When a rhodium interstitial (Rh_i) in α-GaN (charge q = +1, electron spin 1, symmetry ≈ C_3v) is calculated with PBEsol on HSE06 geometries, the total gallium spin population is 0.13 electrons, the total nitrogen spin population is 0.63 electrons and the total rhodium spin population is 1.24 electrons.
When the tungsten–gallium complex (W_Hf–Ga_Hf) in ordered Hf0.5Zr0.5O2 (Pc) (polar o-phase, layer-ordered Hf/Zr (alternating (001) planes), q = -1, S = 1 state, quasi-C1 symmetry) is calculated with DD-PBE0 on HSE06 geometries, the total gallium spin population is 0.01 electrons, the total hafnium spin population is 0.03 electrons, the total oxygen spin population is 0.41 electrons, the total tungsten spin population is 1.49 electrons and the total zirconium spin population is 0.06 electrons.